Simulation summary

## lanthanum platinum aluminum germanide (LaPtAlGe) (Cmcm, orthorhombic), uniaxial strain ∥ [010]: -2%
r2SCAN meta-GGA results
distance from germanium to the furthest atom in its first coordination sphere: 2.565 angstrom
mean lateral strain ε_lat: 0.802 %

## strontium gold germanide (SrAuGe2) (Cmcm, orthorhombic), +1% (001) biaxial strain
r2SCAN meta-GGA results
distance from germanium to the furthest atom in its first coordination sphere: 2.700 angstrom
ε_zz (z normal to the (001) plane): -1.572 %

## Cu2CdGeS2Te2 (Ama2, orthorhombic), +0.8% (100) biaxial strain
r2SCAN meta-GGA results
distance from germanium to the furthest atom in its first coordination sphere: 2.607 angstrom
ε_zz (z normal to the (100) plane): -0.640 %

## GeAsSe (Pnna, orthorhombic), +0.75% (001) biaxial strain
r2SCAN+D3(BJ) results
distance from germanium to the furthest atom in its first coordination sphere: 2.481 angstrom
ε_zz (z normal to the (001) plane): -0.752 %

## Ag6Ge2O7 (P21), -2% uniaxial strain along [001]
HSE06 hybrid DFT results
distance from germanium to the furthest atom in its first coordination sphere: 1.795 angstrom
mean lateral strain ε_lat: 0.789 %

## Ag3GeS4 (Pmn21, orthorhombic), uniaxial strain ∥ [001]: -2%
r2SCAN meta-GGA results
distance from germanium to the furthest atom in its first coordination sphere: 2.235 angstrom
mean lateral strain ε_lat: 0.749 %

## Ge5SiC4 (Imm2, orthorhombic), under an applied pressure of 3 GPa
r2SCAN meta-GGA results
distance from germanium to the furthest atom in its first coordination sphere: 2.445 angstrom
relative volume change: -2.245 %

## lutetium scandium germanide (Lu3ScGe4) (Cm, monoclinic), -2% (010) biaxial strain
r2SCAN meta-GGA results
distance from germanium to the furthest atom in its first coordination sphere: 3.089 angstrom
ε_zz (z normal to the (010) plane): 1.249 %

## Cs3AuGe4 (Pmmn), -1.5% uniaxial strain along [010]
r2SCAN meta-GGA results
distance from germanium to the furthest atom in its first coordination sphere: 2.739 angstrom
mean lateral strain ε_lat: 0.317 %

## ZrTi3Co2Ni2Ge4 (Pm, monoclinic), under an applied pressure of 6 GPa
r2SCAN meta-GGA results
distance from germanium to the furthest atom in its first coordination sphere: 2.728 angstrom
relative volume change: -3.221 %

## Ti2MoGe2Si4 (C222, orthorhombic), -1.5% (100) biaxial strain
r2SCAN meta-GGA results
distance from germanium to the furthest atom in its first coordination sphere: 2.752 angstrom
ε_zz (z normal to the (100) plane): 0.540 %

## Si5Ge4Sn (Imm2), at 4 GPa
HSE06 hybrid DFT results
distance from germanium to the furthest atom in its first coordination sphere: 2.542 angstrom
relative volume change: -4.407 %

## Y3Ge7 (Cmmm)
r2SCAN meta-GGA results
distance from germanium to the furthest atom in its first coordination sphere: 3.106 angstrom

## Ni2Ge3Si (Aem2, orthorhombic), under an applied pressure of 3 GPa
r2SCAN meta-GGA results
distance from germanium to the furthest atom in its first coordination sphere: 3.105 angstrom
relative volume change: -2.177 %

## Pd2Pt4Ge3 (Amm2), +2% uniaxial strain along [010]
r2SCAN meta-GGA results
distance from germanium to the furthest atom in its first coordination sphere: 2.855 angstrom
mean lateral strain ε_lat: -0.773 %

## Ge5Si4C (Imm2, orthorhombic)
r2SCAN meta-GGA results
distance from germanium to the furthest atom in its first coordination sphere: 2.400 angstrom